At the HSE06 on r2SCAN geometries level, an O atom (bonded to 1 In, 1 Ga and 1 Zn; 2.64 Å from the defect) at interstitial H (charge -1; as H on metal; nearest metals Ga at 1.7 Å, In at 2.1 Å, In at 2.4 Å, Zn at 2.8 Å and In at 3.0 Å) in a-InGaZnO (In:Ga:Zn = 1:2:1) (remark: such values missed their lab check; a learned potential made the glass; usually not the lowest form at this charge; includes a lasting rearrangement of the glass) shows a ¹⁷O quadrupole coupling constant (C_Q) of 4.54 MHz. According to r2SCAN-D4//ωB97X-D3(BJ), the gas-phase dissociation Co(allyl)(CO)3 → Co(CO)3 + allyl (remark: not checked against measurements; the double hybrid and the other functionals disagree) has a dissociation energy at 0 K of 2.40 eV.